| Compound | Space group | System | Theory | Quadrupole coupling eQVzz/h of ⁶⁷Zn [MHz] | Net spin on the atom (in its Voronoi cell) [electrons] |
|---|---|---|---|---|---|
| wurtzite zinc(II) oxide | #186 | Pb_Zn defect, charge +1, spin 1/2, about C3v symmetry, nucleus: Zn with 4 O at 1.96 to 2.02 Å, 5.19 Å from the atom with the most spin | DD-PBE0 on HSE06 geometries | 7.89 | 0.001 |